Calculated properties

Compound & Functional & Remark & Base-10 logarithm of the forward reaction rate constant in s⁻¹ at 200 °C & Base-10 logarithm of the forward reaction rate constant in s⁻¹ at 300 °C & Base-10 logarithm of the forward reaction rate constant in s⁻¹ at 400 °C & lg(k$_{rev}$/s⁻¹) at 300 °C, site-normalised, unit coverages \\
\hline
the reaction RuCl2(CO)* → RuCl2* + CO* on Al/Ru-terminated RuAl(110) & harmonic transition-state theory on optB88-vdW//rev-vdW-DF2 & the same calculation in rev-vdW-DF2 missed its lab check on barriers; the saddle has no imaginary mode on a rigid slab; the saddle is mainly another motion than the bond's breaking & 9.2 & 9.8 & 10.3 & 6.6 \\